First-principles data

- ordered In0.25Al0.75N in Pm, #6, biaxially strained by +2% in the (010) plane: HSE06 hybrid DFT theoretical energy gap 3.02 eV
- hexagonal WC in P-6m2, +2.4% uniaxial strain along [0001], other dimensions held: r2SCAN meta-GGA N(E) within ~0.2 eV of E_F 0.119 states/eV per atom, total energy per atom referenced to zero strain 17.74 meV atom⁻¹, uniaxial tensile stress (negative in compression) 22.13 GPa
- Nb3Mo2 in Fmmm, #69: SG4 N(E) within ~0.4 eV of E_F 0.838 states/eV per atom
- carbon ditelluride in R-3c, #167: rVV10 (remark: without LO-TO splitting) maximum zone-center phonon frequency (no LO-TO splitting) 1075 cm-1